DFT results

Au in Fm-3m (+3% uniaxial strain along [001], other dimensions held) was studied in r²SCAN, where its resistivity times mean free path, ρλ (in the basal plane) equals 8.712 10⁻¹⁶ Ω m², its resistivity times mean free path, ρλ (along c) equals 8.570 10⁻¹⁶ Ω m², its energy relative to the unstrained cell equals 7.023 meV/atom and its uniaxial stress, positive in tension equals 4.411 GPa.